Computed values

Formula	Symmetry	System	Method	Remark	Result
PbSnZn2Sb4	No. 82	under 6 GPa pressure	DFT (r2SCAN)	without LO-TO splitting	highest optical phonon frequency at Γ 239 1/cm
Cd3MgS4	No. 156	uniaxially strained by +3% along [0001], zero transverse strain	LDA (VWN)	-	computed smallest valence-to-conduction band gap at the same k-point 1.102 eV
LiRh2Ge	Fm-3m	-	r2SCAN-L	-	density of states N(E) averaged over approximately EF ± 0.2 eV 0.271 states/eV per atom; ⟨vF⟩ 8.035 10⁵ m/s
zinc blende beryllium sulphide	No. 216	-	DD-r2SCANH	-	computed smallest valence-to-conduction band gap at the same k-point 7.519 eV
A15 IrV3	-	-	DFT (r2SCAN)	-	lowest zone-center optical phonon frequency (negative if imaginary) 139.0 1/cm
B3AlPSb3	No. 160	-	MACE-MPA-0 (machine-learned potential)	-	atomic volume 18.8 Å³/atom
ZnScRbBrCl5	No. 1	-	SevenNet-l3i5+D3(BJ) (machine-learned potential)	-	atomic volume 29.1 Å³/atom
Al2In4AsPSb4	No. 5	-	DFT (PBEsol)	doubtful: the gap is so narrow that the bands may be crossed or inverted	computed energy gap 0.05 eV